Crystal	System	Method	Remark	Solution energy (taking up β-Ga2O3 and giving off rutile TiO2) [eV per Ga]	E$_{vac}$ offset change vs. undoped film (dopant-side face − far face) [eV]
freestanding rutile-type TiO$_{2}$ (P42/mnm) nanosheet with (110) faces and a thickness of 6 cation layers	2×1 cell, bare, 2 Ga and 1 V_O per 38 Å² cell with Ga substituted for Ti, dopants in the outermost cation layer	LDA on r²SCAN+rVV10 geometries	not checked against measurements	0.579	-0.33